When a single substitutional Zr impurity in the surface plane of Al(111) is calculated with RPBE on rescaled rev-vdW-DF2 geometries (remark: the same calculation in rev-vdW-DF2 missed its lab check on pure metals), the E_f(Zr_Al) with respect to solid Zr and Al is -0.89 eV and the energy change on moving the impurity to this site from an equivalent site 4.7 Å below the surface is 0.42 eV.

When Pd in place of one Ta atom in the top plane of the Ta(110) surface is calculated with r²SCAN+rVV10 on rescaled rev-vdW-DF2 geometries (remark: the same calculation in rev-vdW-DF2 missed its lab check on pure metals), the E_f(Pd_Ta) with respect to solid Pd and Ta is -1.13 eV and the energy change on moving the impurity to this site from an equivalent site 4.6 Å below the surface is -0.35 eV.

When the H_Al defect 2.2 Å beneath the Al/Rh-terminated (110) surface of RhAl (H at the side of the vacancy, vacancy formation included) is calculated with r²SCAN+rVV10 on rescaled rev-vdW-DF2 geometries (remark: the same calculation in rev-vdW-DF2 missed its lab check on pure metals), the E_sub(H_Al), references ½ H2 gas and solid Al is 2.97 eV and the energy change on moving the impurity to this site from an equivalent site 4.3 Å below the surface is -0.02 eV.

When Nb in place of one Ta atom 0.8 Å below the Si-terminated TaSi2(10-12) surface is calculated with r²SCAN+rVV10 on rescaled rev-vdW-DF2 geometries (remark: the same calculation in rev-vdW-DF2 missed its lab check on pure metals), the E_f(Nb_Ta) with respect to solid Nb and Ta is -0.30 eV and the energy change on moving the impurity to this site from an equivalent site 4.2 Å below the surface is -0.07 eV.

We ran RPBE on r²SCAN geometries on B substituted at the Ta position in non-crystalline Ta4N (sample mean, one value per site) (remark: not checked against measurements; a learned potential made the glass) and found that its formation energy of the substitutional atom, bulk B and Ta references is 0.79 eV.

We ran PBEsol on r²SCAN geometries on Mg substituted at the Ta position in non-crystalline Ta40W35Si25 (sample mean, one value per site) (remark: not checked against measurements; a learned potential made the glass; only 2 sites gave a value) and found that its formation energy of the substitutional atom, bulk Mg and Ta references is 1.17 eV.

We ran rev-vdW-DF2 on Sc-terminated ScSi(010) with one Si atom 2.1 Å below the surface replaced by Ta (lattice constants c < a < b, Ta shifts off the site in the relaxed structure) (remark: this method missed its lab check on pure metals; a host atom moved far off its site) and found that its E_f(Ta_Si) with respect to solid Ta and Si is 3.31 eV.

We ran rev-vdW-DF2 on indium replacing one molybdenum atom 1.2 Å beneath the silicon-terminated (10-11) face of hexagonal MoSi2 (indium relaxes away from the ideal site) (remark: this method missed its lab check on pure metals) and found that its E_form(In_Mo) with respect to InH3(g) − 3/2 H2(g) and solid Mo is -0.72 eV and its energy change on moving the impurity to this site from an equivalent site 4.6 Å below the surface is -3.19 eV.

We ran BEEF-vdW on rescaled rev-vdW-DF2 geometries on one hydrogen atom incorporated on the aluminum sublattice in the outermost plane of the aluminum-terminated (110) face of Al3Ti (H at the side of the vacancy, vacancy formation included) (remark: the same calculation in rev-vdW-DF2 missed its lab check on pure metals) and found that its E_sub(H_Al), references ½ H2 gas and solid Al is 0.95 eV and its energy change on moving the impurity to this site from an equivalent site 5.4 Å below the surface is -1.42 eV.

When one titanium atom incorporated on the silicon sublattice in the outermost plane of the silicon-terminated (021) face of ZrSi2 (axes c < a < b) is calculated with r²SCAN+rVV10 on rescaled rev-vdW-DF2 geometries (remark: the same calculation in rev-vdW-DF2 missed its lab check on pure metals; magnetic, but relaxed without spin), the E_f(Ti_Si) with respect to solid Ti and Si is 1.71 eV and the energy change on moving the impurity to this site from an equivalent site 5.6 Å below the surface is 0.65 eV.

We ran RPBE on rescaled rev-vdW-DF2 geometries on Pt at one Si site 0.3 Å deep in the Si-terminated C49-TiSi2(021) slab (cell axes ordered a < c < b) (remark: the same calculation in rev-vdW-DF2 missed its lab check on pure metals; the real surface would probably be partly covered by its own adatoms) and found that its E_f(Pt_Si) with respect to solid Pt and Si is -0.63 eV and its energy change on moving the impurity to this site from an equivalent site 5.1 Å below the surface is -0.31 eV.

When La substituted at the Mo position in non-crystalline Mo2C (sample mean, one value per site) is calculated with PBEsol on r²SCAN geometries (remark: not checked against measurements; a learned potential made the glass), the formation energy of the substitutional atom, bulk La and Mo references is 2.29 eV.